Calculated properties

| compound | system | theory | r(Ta–C) of the scissile bond [angstrom] | Mayer bond order of the Ta–C bond broken in the reaction | r(H–I) of the scissile bond [angstrom] | Mayer bond order of the H–I bond broken in the reaction | Ta-I bond distance (bond that forms during the reaction) [angstrom] | tantalum-iodine bond order from Mayer analysis for the bond that the reaction forms |
|---|---|---|---|---|---|---|---|---|
| prereaction complex for gas-phase formation of Ta(CH3)Cl2I2 and CH4 from Ta(CH3)2Cl2I and HI by protonolysis | spin multiplicity 1 | ωB97X-D3(BJ) | 2.13 | 1.13 | 1.61 | 0.96 | 4.76 | 0.03 |